When a (10-10) slab of Ga2InO6Sc (P-3m1, #164) (8.6 Å thick) is calculated with PBEsol, the E_vac − E_VBM is 6.38 eV.
Experimentally, SeZn (F-43m) has an ionisation energy of 6.82 eV (vacuum-cleaved surface). We ran PBEsol on a (10-10) slab of wurtzite SeZn (3.4 Å thick) and found that its E_vac − E_VBM is 5.72 eV.
We ran LDA on a two-dimensional crystal of Ga3SeTe2 (remark: doubtful) and found that its E_vac − E_VBM is 5.20 eV.
When a (100) slab of O2Zr (Pca2_1, #29) (10.6 Å thick) is calculated with LDA, the E_vac − E_VBM is 7.28 eV.
We ran HSE06 on a two-dimensional crystal of GeS2Sb2Te2 (R3m, #160) (1L nanosheet) (remark: doubtful) and found that its E_vac − E_VBM is 6.36 eV.
We ran r2SCAN+rVV10 on a two-dimensional crystal of 2H-Te2W (1L nanosheet) and found that its E_vac − E_VBM is 4.90 eV.
When a (11-20) slab of AlAsBSb (R3m, #160) (3.8 Å thick) is calculated with r2SCAN, the E_vac − E_VBM is 5.51 eV.
When a (11-20) slab of Be3S2Te2Zn (R3m, #160) (9.6 Å thick) is calculated with PBE, the E_vac − E_VBM is 5.39 eV.